Calculated properties

| crystal | symmetry | system | method | remark | surface energy [J/m²] |
|---|---|---|---|---|---|
| In3AsSSe2 (100) | Pmn21 | film thickness 4.1 Å | HISS | doubtful: it includes the strain energy of another functional's geometry | 0.3 |
| Hf3RuPd2 (110) | P4/mmm | film thickness 6.8 Å | DFT (LDA) | doubtful: it includes the strain energy of another functional's geometry | 2.1 |
| Nb3Cr | Fm-3m | (110) surface, 6.7 Å film | HISS | doubtful: it includes the strain energy of another functional's geometry | 2.6 |
| La3NOS2 (100) | C2/m | film thickness 7.8 Å | DFT (r2SCAN) | - | 1.3 |
| RbLiWO4 (100) | I-4 | film thickness 11.5 Å | DFT (PBEsol) | - | 0.3 |
| LaSc2Rh9 (100) | C2/m | film thickness 12.6 Å | PET-OMAD-S (machine-learned potential) | - | 1.7 |
| V2Mo2Al3 (0001) | R-3m | film thickness 12.3 Å | DFT (PBEsol) | - | 2.2 |
| Ir4Ni5 (110) | I4/mmm | film thickness 11.0 Å | DFT (PBEsol) | - | 2.9 |
| NiAl2 (100) | I4/mmm | film thickness 10.0 Å | hybrid DFT (HSE06) | doubtful: it includes the strain energy of another functional's geometry | 1.7 |
| NiTi (010) | Pnma | film thickness 8.1 Å | MEAM (force field) | - | 2.5 |
| TiVMoCo (110) | P4mm | film thickness 10.6 Å | MACE-MPA-0 (machine-learned potential) | - | 2.3 |
| VFe2Pd6 (010) | Fmmm | film thickness 11.2 Å | DFT (r2SCAN) | doubtful | 1.4 |
| HoPO4 (110) | I41/amd | film thickness 7.3 Å | DFT (PBEsol) | - | 0.7 |
| V2CoNi2Si4 (11-20) | P3m1 | film thickness 3.8 Å | DFT (r2SCAN) | - | 1.7 |
| scheelite-type LiBiF4 (101) | - | film thickness 9.6 Å | DFT (r2SCAN) | - | 0.6 |
| NbCo2Cu (110) | Fm-3m | film thickness 10.2 Å | vdW-DF2 | doubtful: it includes the strain energy of another functional's geometry | 1.9 |